Computed values

Q: What does HSE06-D3(BJ)//r²SCAN+rVV10 give for the reaction O-Hf(MeCp)2(OMe)* + H2O → O-Hf(MeCp)2(OH)* + MeOH (co-reactant's ligand exchange; following O-H* + Hf(MeCp)2Me(OMe) → O-Hf(MeCp)2(OMe)* + CH4; the grafted Hf is bonded to one O of the surface) on alpha-cristobalite SiO<sub>2</sub> (101) surface, single silanol coverage 4.9 /nm² (1.63 nm² cell) (remark: not checked against measurements)?
A: The adsorption energy before reaction (negative if bound) is -0.75 eV, the reaction energy (from the separated reactants to the separated products) is 0.05 eV, the reaction energy (from the separated reactants to the separated products, at the best site found) is -0.09 eV, the reaction energy (from the separated reactants to the adsorbed products, before desorption) is -0.03 eV and the desorption energy of the gaseous product is 0.08 eV.